Computed values

GaAs, Pt_Ga
functional: r2SCAN with HSE06 band edges
remark: unreliable, as a larger cell changes the relaxation energy greatly
⟨ħω⟩ (h⁺ capture, initial q = -1): 20 meV